With r2SCAN, we obtain for tetragonal Pt14WNb (P4/mmm) an interband part of Im ε(ω) at a photon energy of 0.5 eV of 88, an interband part of Im ε(ω) at a photon energy of 0.75 eV of 72, an interband part of Im ε(ω) at a photon energy of 1 eV of 66, an interband part of Im ε(ω) at a photon energy of 1.25 eV of 80, an interband part of Im ε(ω) at a photon energy of 1.5 eV of 62 and an interband part of Im ε(ω) at a photon energy of 2 eV of 35.

With r2SCAN, we obtain for orthorhombic Ir6RhTi5 (Immm) an interband part of Im ε(ω) at a photon energy of 0.5 eV of 63, an interband part of Im ε(ω) at a photon energy of 0.75 eV of 42, an interband part of Im ε(ω) at a photon energy of 1 eV of 30, an interband part of Im ε(ω) at a photon energy of 1.25 eV of 33, an interband part of Im ε(ω) at a photon energy of 1.5 eV of 34 and an interband part of Im ε(ω) at a photon energy of 2 eV of 31.

With r2SCAN, we obtain for Sr3Ni3Zn (Cmcm) an interband part of Im ε(ω) at a photon energy of 3 eV of 10 and an interband part of Im ε(ω) at a photon energy of 5 eV of 2.4.

With r2SCAN, we obtain for monoclinic PdSc2Ge3 (Cm) an interband part of Im ε(ω) at a photon energy of 0.5 eV of 62, an interband part of Im ε(ω) at a photon energy of 0.75 eV of 59, an interband part of Im ε(ω) at a photon energy of 1 eV of 43, an interband part of Im ε(ω) at a photon energy of 1.25 eV of 30, an interband part of Im ε(ω) at a photon energy of 1.5 eV of 28 and an interband part of Im ε(ω) at a photon energy of 2 eV of 23.

With r2SCAN, we obtain for rhombohedral Pd6Sc2B (R-3m) an interband part of Im ε(ω) at a photon energy of 0.5 eV of 64, an interband part of Im ε(ω) at a photon energy of 0.75 eV of 25, an interband part of Im ε(ω) at a photon energy of 1 eV of 20, an interband part of Im ε(ω) at a photon energy of 1.25 eV of 18, an interband part of Im ε(ω) at a photon energy of 1.5 eV of 18 and an interband part of Im ε(ω) at a photon energy of 2 eV of 31.

With r2SCAN, we obtain for Pd3Au2Ge (Cmmm) an interband part of Im ε(ω) at a photon energy of 0.5 eV of 69, an interband part of Im ε(ω) at a photon energy of 0.75 eV of 43, an interband part of Im ε(ω) at a photon energy of 1 eV of 38, an interband part of Im ε(ω) at a photon energy of 1.25 eV of 25, an interband part of Im ε(ω) at a photon energy of 1.5 eV of 19 and an interband part of Im ε(ω) at a photon energy of 2 eV of 15.

Calculations on orthorhombic Al2GaCuRh2Hf3 (Amm2) with r2SCAN yield an interband part of Im ε(ω) at a photon energy of 3 eV of 16 and an interband part of Im ε(ω) at a photon energy of 5 eV of 11.

With r2SCAN+rVV10, we obtain for α-Bi an interband part of Im ε(ω) at a photon energy of 3 eV of 7.9 and an interband part of Im ε(ω) at a photon energy of 5 eV of 2.8.